## dissociation of adsorbed N2H4 into 2 adsorbed NH2 on Ru(0001) with 5.9 preadsorbed C2H5 per nm², 1.02 nm² surface supercell
r²SCAN+rVV10//rev-vdW-DF2 results
remark: the same calculation in rev-vdW-DF2 missed its lab check on clean surfaces' barriers; any barrier to entering the layer is left out
ETS relative to the gas-phase reactant: -0.27 eV

## dissociation of adsorbed H2O into adsorbed OH and H on (CH3)3CN-precovered Mo(110) (2.9 (CH3)3CN per nm²), 1.75 nm² surface supercell
RPBE//rev-vdW-DF2 results
remark: any barrier to entering the layer is left out
ETS relative to the gas-phase reactant: 0.49 eV